{"formula": "aluminium nitride (AlN)", "case": "nearest-neighbor Li_Al–O_N pair, charge 0, spin 1/2, about Cs symmetry, nucleus: Al with 4 N at 1.87 to 1.89 Å, 1.89 Å from the atom with the most spin", "xc": "HSE06 hybrid DFT", "remark": "the isotropic part lacks core polarization", "isotropic component of the aluminum-27 hyperfine interaction [MHz]": -26.7, "²⁷Al anisotropic hyperfine constant b (A∥ = a + 2b) [MHz]": 1.28}
{"formula": "alpha-aluminium oxide", "sg": "R-3c", "case": "nearest-neighbor Hf_Al–V_O pair, charge -2, spin 1/2, about C1 symmetry, nucleus: Al with 3 O at 1.78 to 1.88 Å, 2.57 Å from the atom with the most spin", "xc": "PBEsol on HSE06 geometries", "remark": "the isotropic part lacks core polarization", "isotropic component of the aluminum-27 hyperfine interaction [MHz]": 100, "²⁷Al anisotropic hyperfine constant b (A∥ = a + 2b) [MHz]": 4.90}